Computed values

Q: What does LDA give for the (100) surface of FeB-type HfSi in Pnma (6.8 Å film)?
A: The surface formation energy is 2.77 J m⁻².